Simulation summary

formula	space group	case	functional	remark	formation energy from the elements [eV atom⁻¹]
chromium thiophosphate	C2/m, no. 12	two-dimensional crystal, 1 ML	LDA	doubtful: it includes the strain energy of another functional's geometry	-0.48